* KRhTe2 in R-3m, #166: WC (remark: doubtful: it includes the strain energy of another functional's geometry) ΔH_f -0.62 eV atom⁻¹
* BaPdInGa in R3m: PBEsol ΔH_f -0.55 eV atom⁻¹
* BaN6 in P21/m: r²SCAN+SOC ΔH_f -0.24 eV atom⁻¹; vs measured: formation enthalpy = -22.2 kJ/mol (298 K)
* Sr4ZnAu in P4/mmm, #123: WC ΔH_f -0.12 eV atom⁻¹
* GePtO4 in I41md, #109: LDA ΔH_f -1.47 eV atom⁻¹
* NbPt2Ge3 in Pm, #6: MS-PBEl (remark: doubtful: it includes the strain energy of another functional's geometry) ΔH_f -0.42 eV atom⁻¹
* Fr2RhF5 in P4/mmm: rMS-RPBEl ΔH_f -2.08 eV atom⁻¹
* Cd2Zn2SeTe3 in Pmm2, #25: PBEsol ΔH_f -0.43 eV atom⁻¹
* PtCuAgSb in F-43m, #216: vdW-DF3-opt2 ΔH_f 0.01 eV atom⁻¹
* Cs2SrCdBr6 in Fm-3m, #225: r²SCAN+rVV10 (remark: doubtful: it includes the strain energy of another functional's geometry) ΔH_f -2.05 eV atom⁻¹
* Ti3VGa2N2 in P3m1, #156: PBEsol ΔH_f -1.23 eV atom⁻¹
* Mg2Zn2SSe3 in P3m1, #156: PBEsol ΔH_f -0.95 eV atom⁻¹
* WGeSi in Cmmm: PBEsol ΔH_f -0.21 eV atom⁻¹
* Pt4BP in P4/mmm, #123: r2SCAN ΔH_f -0.26 eV atom⁻¹
* Hf3TiCN3 in P3m1, #156: HSE06 (remark: doubtful: it includes the strain energy of another functional's geometry) ΔH_f -1.47 eV atom⁻¹
* Y3Bi5O4 in C2, #5: optB86b-vdW (remark: doubtful: it includes the strain energy of another functional's geometry) ΔH_f -1.62 eV atom⁻¹
* In3YSb2Te6 in Cm, #8: LDA (remark: doubtful: it includes the strain energy of another functional's geometry) ΔH_f -0.34 eV atom⁻¹
* V8NiPd in Cmmm, #65: PET-OMat-S (machine-learned potential) ΔH_f -0.06 eV atom⁻¹
* Ag3AuSn in Cm, #8: r²SCAN+rVV10 (remark: doubtful: it includes the strain energy of another functional's geometry) ΔH_f -0.04 eV atom⁻¹
* BeAu2GeO4 in I-4, #82: SevenNet-0 (machine-learned potential) ΔH_f -1.06 eV atom⁻¹
* Sc2Te2O6ClF in Pm, #6: r2SCAN (remark: doubtful: two programs disagree under PBEsol) ΔH_f -2.32 eV atom⁻¹
* Al3AsSb2 in P3m1, #156: PBEsol ΔH_f -0.19 eV atom⁻¹
* Pb3SnS2Se2 in Cmmm, #65: HSE06 ΔH_f -0.52 eV atom⁻¹
* RbCsAgAu3P2 in Cm, #8: PBEsol ΔH_f -0.32 eV atom⁻¹
* Na2AgAsS4 in I-4, #82: BEEF-vdW ΔH_f -0.59 eV atom⁻¹
* TiNbAlC in P-3m1, #164: r2SCAN ΔH_f -0.73 eV atom⁻¹
* PbSnSTe in P21/m, #11: LDA ΔH_f -0.41 eV atom⁻¹
* ordered Mg0.5Hg0.5O in Pmmn, #59: PBEsol ΔH_f -1.46 eV atom⁻¹
* MgLuNO in Pmma, #51: MACE-MPA-0 (machine-learned potential) ΔH_f -2.25 eV atom⁻¹
* La2GeSi in Pmc21: r2SCAN ΔH_f -0.86 eV atom⁻¹
* Cs2OsO2Cl4 in C2/m, #12: SevenNet-l3i5+D3(BJ) (machine-learned potential) ΔH_f -1.42 eV atom⁻¹
* BaCo2GeP in I4mm, #107: WC (remark: doubtful: it includes the strain energy of another functional's geometry) ΔH_f -0.67 eV atom⁻¹